{"formula": "MgZr2Rh", "sg": "P4mm", "xc": "DFT (PBEsol)", "near-Fermi-level density of states (DOS, window half-width ≈ 0.2 eV) [states/eV per atom]": 0.494, "average vF [10⁵ m/s]": 4.026, "VRH shear modulus G [GPa]": 53.44, "VRH Young's modulus [GPa]": 135.8, "elastic tensor component C11 [GPa]": 174.9, "elastic tensor component C12 [GPa]": 72.57}
{"formula": "Ni2InCa2", "sg": "Immm, No. 71", "xc": "DFT (PBEsol)", "near-Fermi-level density of states (DOS, window half-width ≈ 0.2 eV) [states/eV per atom]": 0.709, "VRH shear modulus G [GPa]": 27.65, "VRH Young's modulus [GPa]": 72.56, "νH": 0.312, "longitudinal sound speed in the polycrystalline material [km s⁻¹]": 4.443, "vt (polycrystal) [km s⁻¹]": 2.322}